Calculated properties

We ran HSE12 on ordered Ba1.5Ca0.5Ag2SeTeF2 (space group I4mm, No. 107) (remark: doubtful: it includes the strain energy of another functional's geometry) and found that its energy of mixing from Ba2Ag2SeTeF2 and Ca2Ag2SeTeF2 in the P4mm structure is 13.28 meV/atom. We ran optB88-vdW on a neutral La-on-Ca antisite in Ca1 La2 Mg5 (space group C2/m, No. 12) (pure-element reservoirs, 32-atom supercell) (remark: doubtful: it includes the strain energy of another functional's geometry) and found that its defect formation energy is 0.02 eV. When Co4 Fe1 Ni7 (space group P-1, No. 2) is calculated with PBEsol, the lowest optical phonon at the zone centre (negative if imaginary) is 130.2 cm⁻¹. We ran PBEsol on Co4 Hf1 Y1 (space group F-43m, No. 216) and found that its density of states within about 0.4 eV of the Fermi level is 1.240 states/eV per atom, its spin polarisation near the Fermi level is -38.64 % and its largest spin moment on one atom is 0.846 μB. We ran PBEsol on Al3 Ni4 Zn1 (1 1 0) (space group P4/mmm, No. 123) (t_film = 10.1 Å) and found that its density of states within about 0.2 eV of the Fermi level is 0.567 states/eV per atom. We ran HSE06 on Cd1 F6 K1 La1 (space group P-6, No. 174) and found that its volume is 14.3 Å³/atom. We ran LDA on a Hg-on-Cu substitution in a sheet of CuC4N2H4Cl2 (1 out of 4) and found that its ionization energy is 5.64 eV. When Ga2 Mn1 O4 (1 1 0) (space group C2/m, No. 12) (t_film = 14.3 Å) is calculated with HSE06 (remark: not the ground state), the ionization energy is 5.82 eV. We ran r2SCAN on Sn substituting for Si (6-fold site) in SrAu3Si2 (space group P-1) (1 in 8) and found that its lattice constant a is 4.389 Å, its lattice constant b is 7.680 Å, its lattice constant c is 8.337 Å, its mean distance from the doped site to its 6 nearest neighbours is 2.860 Å and its change in volume per atom is 2.869 %. We ran PBEsol on Fe1 Pt3 (0001) (space group P6_3/mmc, No. 194) (t_film = 8.9 Å) (remark: doubtful) and found that its density of states within about 0.2 eV of the Fermi level is 1.152 states/eV per atom and its spin polarisation near the Fermi level is -17.37 %. We ran v2-sregTM on Al6 Fe1 Ge2 (10-10) (space group P-62m, No. 189) (t_film = 5.8 Å) and found that its density of states within about 0.2 eV of the Fermi level is 0.343 states/eV per atom. When a Te-on-Ta substitution in M-type YTaO4 (1 out of 4) is calculated with MS2 (remark: doubtful: it includes the strain energy of another functional's geometry), the substitution energy is 7.25 eV. When Ag2 Au6 Sn1 (space group Imm2, No. 44) is calculated with SevenNet-l3i5 (machine-learned potential), the volume is 18.8 Å³/atom. We ran HSE06 on a (101) thin film of Pd4 Si1 (around 9 Å in thickness) and found that its density of states within about 0.2 eV of the Fermi level is 0.291 states/eV per atom. When LuFeO3 orthoferrite (1 0 0) (t_film = 8.3 Å) is calculated with HSE12s, the net moment is 1.00 μB/atom. When a W-on-Mo substitution in Ga1 Mn2 Mo1 (space group P4/mmm, No. 123) (with 25% tungsten) is calculated with PBEsol, the density of states within about 0.4 eV of the Fermi level is 1.009 states/eV per atom, the spin polarisation near the Fermi level is -27.13 % and the largest spin moment on one atom is 0.368 μB. We ran sX-LDA on Ca1 F1 N1 Sr1 (11-20) (space group R3m, No. 160) (t_film = 7.2 Å) and found that its calculated smallest direct gap is 1.042 eV. We ran optPBE-vdW on a neutral Ru-on-Y antisite in La1 Ru4 Y1 (space group F-43m, No. 216) (pure-element reservoirs, 24-atom supercell) (remark: doubtful: it includes the strain energy of another functional's geometry) and found that its defect formation energy is 3.25 eV. We ran PBEsol on ordered Mo0.5W0.5Co2Ni (space group Cmmm, No. 65) and found that its density of states within about 0.4 eV of the Fermi level is 1.182 states/eV per atom, its shear modulus (Hill average) is 132.6 GPa, its Young's modulus (Hill average) is 344.8 GPa, its highest zone-centre vibration of the computed cell is 273.5 cm⁻¹, its energy of mixing from WCo2Ni and MoCo2Ni in the I4/mmm structure is -0.022 meV/atom and its Poisson's ratio (Hill average) is 0.301. When a neutral S-on-Se antisite (site 2 of 6) in ordered Sn0.75Ge0.25S0.5Se1.5 (space group P3m1, No. 156) (36 atoms per supercell) is calculated with LDA, the calculated gap between filled and empty levels is 0.074 eV. We ran r2SCAN on Hf1 In1 Se2 (11-20) (space group R3m, No. 160) (t_film = 3.6 Å) (remark: doubtful: it includes the strain energy of another functional's geometry) and found that its surface energy is 0.44 J/m2. We ran HSEsol on Cl5 Cs2 Tl3 (0 1 0) (space group C2/m, No. 12) (t_film = 4.6 Å) and found that its electron affinity is 1.03 eV. When a neutral Ti vacancy defect (site 1 of 2) in Ge4 Ta3 Ti3 (space group C2, No. 5) (pure-element reservoirs, 30-atom supercell) is calculated with PET-OMat-S (machine-learned potential), the defect formation energy is 2.72 eV. We ran HSE12s on Co1 V7 (1 0 0) (space group I4/mmm, No. 139) (t_film = 8.2 Å) and found that its calculated band gap is 0.00 eV. When the (10-10) surface of NiAs-type CoS (space group P63/mmc) (8.6 Å film) is calculated with PET-OMAD-S (machine-learned potential), the surface energy is 0.58 J/m2. When V substituting for Nb in Zr3Nb2MoN6 (space group P-6m2) (1 in 8) is calculated with HSE06, the substitution energy is 0.84 eV. When ordered Mg0.5Cd0.5Te (1 1 0) (space group Pmc2_1, No. 26) (t_film = 15.8 Å) is calculated with r²SCAN+D4, the ionization energy is 5.82 eV. We ran r2SCAN on a neutral Sb-on-Au antisite in Au1 Cs2 Sb1 (space group Cmcm, No. 63) (pure-element reservoirs, 32-atom supercell) and found that its defect formation energy is 0.72 eV. We ran r2SCAN on Co1 Ge1 Zr1 (0 1 0) (space group Pnma, No. 62) (t_film = 7.8 Å) and found that its surface energy is 2.28 J/m2. We ran r²SCAN+rVV10 on orthorhombic perovskite ZnGeO3 (0 0 1) (t_film = 10.0 Å) and found that its ionization energy is 7.33 eV. We ran optPBE-vdW on the (100) surface of PtPd5 (space group C2/m) (9.0 Å film) (remark: doubtful: it includes the strain energy of another functional's geometry) and found that its surface energy is 1.48 J/m2. When ordered Sr2InAu3Sn1.5Ge2.5 (space group Fmm2, No. 42) is calculated with PBEsol, the density of states within about 0.4 eV of the Fermi level is 0.289 states/eV per atom and the energy of mixing from Sr2InAu3Sn4 and Sr2InAu3Ge4 in the P-4m2 structure is 5.886 meV/atom.